DFT results

* TlTeS (space group P1): HSEsol volume per atom 30 Å^3/atom
* zinc tin sulfide Zn$_2$SnS$_4$ (space group I-42m): PBEsol, with HSE06's band energies weighted hole mobility μ(m*$_{DOS}$/m$_e$)^(3/2) 43 cm²/Vs, μ$_p$ in the basal plane of a uniaxial (tetragonal, trigonal or hexagonal) crystal 25 cm²/Vs